Simulation summary

## gas-phase reaction Si(OEt)4 + HF → SiF(OEt)3 + EtOH
ωB97M(2)//PBE0-D3(BJ) results
remark: not checked against measurements; the barrier from the reactants' complex may be much higher
activation enthalpy at 298 K (one step, from separated reactants): 52.0 kJ/mol

## gas-phase reaction Ru(EtCp)(dmpd) + H2 → Ru(EtCp)H + Hdmpd, dmpd: 2,4-dimethylpentadienyl
PBE0-D3(BJ) results
remark: not checked against measurements; the saddle lies below the separated products; oxidative addition wasn't searched
activation enthalpy at 298 K (one step, from separated reactants): 170.4 kJ/mol
activation entropy at 298 K and 1 bar (one step, from separated reactants): -112 J/(mol K)

## addition channel of the gas-phase MoOCl4 + CH3OH reaction leading to Mo(CH3O)(OH)Cl4
PW6B95-D3(BJ)//ωB97X-D3(BJ) (ωB97X-V for some structures) results
remark: not checked against measurements
activation enthalpy at 298 K (from separated reactants, singlet path): 84.4 kJ/mol

## gas-phase reaction Si(vinyl)(NMe2)3 → SiH(NMe2)3 + C2H2
PBE0-D3(BJ) results
remark: not checked against measurements
activation enthalpy at 298 K (one step): 362.0 kJ/mol
activation entropy at 298 K and 1 bar (one step): 6 J/(mol K)

## gas-phase reaction Be(OtBu)2 → Be(OH)(OtBu) + Me2C=CH2
r²SCAN-D4//PBE0-D3(BJ) results
remark: not checked against measurements
activation enthalpy at 298 K (one step): 234.2 kJ/mol

## gas-phase reaction Si2H6 → SiH4 + SiH2
RPBE//ωB97M-V results
remark: the same calculation in ωB97M-V missed its lab check on main-group barriers; the saddle lies below the separated products
activation enthalpy at 298 K (one step): 161.7 kJ/mol

## gas-phase reaction InH2(OEt) → InH + EtOH
ωB97M-V//PBE0-D3(BJ) in PySCF results
remark: not checked against measurements
activation enthalpy at 298 K (one step): 186.1 kJ/mol

## gas-phase reaction SiH2F2 → SiF2 + H2
rev-vdW-DF2//PBE0-D3(BJ) results
remark: the same calculation in ωB97M-V missed its lab check on main-group barriers
activation enthalpy at 298 K (one step): 316.7 kJ/mol